orthorhombic InAl2N3 [Cmc21, #36] by the study of doping limits (r2SCAN+rVV10, against HSE06's band edges) => n-type Fermi-level pinning position below the conduction band edge -0.62 eV, lowest Fermi level attainable by p-type doping, referenced to the VBM 0.30 eV
orthorhombic ZnSnN2 [Pna21] by the study of doping limits (r2SCAN, against HSE06's band edges) => n-type Fermi-level pinning position below the conduction band edge -0.97 eV, lowest Fermi level attainable by p-type doping, referenced to the VBM 0.90 eV
monoclinic CdAl4O7 [C2/c, #15] by the study of doping limits (r2SCAN, against HSE06's band edges) => n-type Fermi-level pinning position below the conduction band edge 0.09 eV, lowest Fermi level attainable by p-type doping, referenced to the VBM 1.41 eV
wurtzite MgTe [P63mc] by the study of doping limits (r2SCAN, against HSE06's band edges) => n-type Fermi-level pinning position below the conduction band edge -0.05 eV, lowest Fermi level attainable by p-type doping, referenced to the VBM 0.13 eV
BeGa2SiN4 [I-4] by the study of doping limits (r2SCAN, against HSE06's band edges) => n-type Fermi-level pinning position below the conduction band edge 0.91 eV, lowest Fermi level attainable by p-type doping, referenced to the VBM 1.92 eV
orthorhombic Ba2CeO4 [Pbam, #55] by the study of doping limits (r2SCAN, against HSE06's band edges) => n-type Fermi-level pinning position below the conduction band edge -0.28 eV
tetragonal Ga4SnAs2Te [I-42m, #121] by the study of doping limits (r2SCAN+rVV10, against HSE06's band edges) => n-type Fermi-level pinning position below the conduction band edge 0.16 eV, lowest Fermi level attainable by p-type doping, referenced to the VBM 0.18 eV
SrAg2SnS4 [I222] by the study of doping limits (r2SCAN, against HSE06's band edges) => n-type Fermi-level pinning position below the conduction band edge 0.74 eV, lowest Fermi level attainable by p-type doping, referenced to the VBM -0.97 eV
BaErCuS3 [Cmcm] by the study of doping limits (r2SCAN+rVV10, against HSE06's band edges) => n-type Fermi-level pinning position below the conduction band edge 0.317 eV
trigonal InSiTe3 [P-31m, #162] by the study of doping limits (r2SCAN+rVV10, against HSE06's band edges) => n-type Fermi-level pinning position below the conduction band edge -0.41 eV, lowest Fermi level attainable by p-type doping, referenced to the VBM -0.06 eV
In4Se3 [Pnnm] by the study of doping limits (r2SCAN+rVV10, against HSE06's band edges) => n-type Fermi-level pinning position below the conduction band edge -0.21 eV, lowest Fermi level attainable by p-type doping, referenced to the VBM 0.26 eV
monoclinic LaBi3S6 [P21/m, #11] by the study of doping limits (r2SCAN, against HSE06's band edges) => n-type Fermi-level pinning position below the conduction band edge 0.33 eV
cubic Ba4TiP4 [P-43n, #218] by the study of doping limits (r2SCAN+rVV10, against HSE06's band edges) => n-type Fermi-level pinning position below the conduction band edge -0.08 eV, lowest Fermi level attainable by p-type doping, referenced to the VBM 0.19 eV
tetragonal Ag2CdSiTe4 [I-42m, #121] by the study of doping limits (r2SCAN, against HSE06's band edges) => n-type Fermi-level pinning position below the conduction band edge 0.591 eV, lowest Fermi level attainable by p-type doping, referenced to the VBM 0.07 eV
monoclinic HfSe2I2 [C2/m, #12] by the study of doping limits (r2SCAN+rVV10, against HSE06's band edges) => n-type Fermi-level pinning position below the conduction band edge 0.29 eV, lowest Fermi level attainable by p-type doping, referenced to the VBM -0.12 eV
rhombohedral Sr4PdO6 [R-3c, #167] by the study of doping limits (r2SCAN, against HSE06's band edges) => n-type Fermi-level pinning position below the conduction band edge 0.76 eV, lowest Fermi level attainable by p-type doping, referenced to the VBM 0.50 eV, min(n-type doping limit below CBM, p-type doping limit above VBM) 0.50 eV